Calculated properties

DFT-r2SCAN predicts that TiLu2O5 (space group Pnma) has an average on-site IFC (Lu) of 218 N/m, an average on-site IFC (Ti) of 504 N/m and an average on-site IFC (O) of 210 N/m.
DFT-r2SCAN gives FeAg2GeS4 (space group I-4) an average on-site IFC (Ag) of 45 N/m, an average on-site IFC (Fe) of 131 N/m, an average on-site IFC (Ge) of 231 N/m and an average on-site IFC (S) of 137 N/m.
r2SCAN+rVV10 predicts that CuGa2AsTe2 (space group I-4m2) has an average on-site IFC (Cu) of 83 N/m, an average on-site IFC (Ga) of 133 N/m, an average on-site IFC (As) of 164 N/m and an average on-site IFC (Te) of 144 N/m.
DFT-r2SCAN predicts that RbBO2 (space group R-3c) has an average on-site IFC (Rb) of 45 N/m, an average on-site IFC (B) of 642 N/m and an average on-site IFC (O) of 374 N/m.
DFT-r2SCAN gives L10 AuFe an average on-site IFC (Fe) of 91 N/m and an average on-site IFC (Au) of 133 N/m.
r2SCAN+rVV10 gives ordered Cs0.2K0.8I (space group Immm) an average on-site IFC (Cs) of 35 N/m, an average on-site IFC (K) of 24 N/m and an average on-site IFC (I) of 26 N/m.
DFT-r2SCAN predicts that Ag2MgTiS4 (space group I-4) has an average on-site IFC (Ag) of 44 N/m, an average on-site IFC (Mg) of 103 N/m, an average on-site IFC (Ti) of 271 N/m and an average on-site IFC (S) of 129 N/m.
DFT-r2SCAN predicts that Cd2Cu2Ba2S5 (space group C2/m) has an average on-site IFC (Ba) of 65 N/m, an average on-site IFC (Cu) of 60 N/m, an average on-site IFC (Cd) of 89 N/m and an average on-site IFC (S) of 102 N/m.